LMBJ run on AlGaSe3 [Cmc2_1], +1.2% biaxial strain in the (010) plane finished: calculated band gap = 2.38 eV
MACE-MPA-0 (machine-learned potential) run on InCu3Se2 [C2/m] finished: lowest zone-center optical phonon frequency (negative if imaginary) = 27.26 1/cm
sX-LDA run on CdZnSn2Te4 [P3m1], +2% biaxial strain in the (0001) plane finished: calculated band gap = 0.40 eV
MACE-MPA-0 (machine-learned potential) run on MnCo2Pd8 [C2/m] (remark: without LO-TO splitting) finished: maximum zone-center phonon frequency (no LO-TO splitting) = 203 1/cm